mBJ run on Rb2TeI6 (rubidium hexaiodotellurate) (Fm-3m, #225) finished: computed E_g^dir − E_g (mBJ) = 0.31 eV
mBJ run on MgAs2O6 (P-31m, #162) finished: computed E_g^dir − E_g (mBJ) = 0.09 eV
mBJ run on MoSeBr (F-43m, #216) finished: computed E_g^dir − E_g (mBJ) = 0.00 eV
mBJ run on Sr2BiInO6 (R-3, #148) finished: computed E_g^dir − E_g (mBJ) = 0.00 eV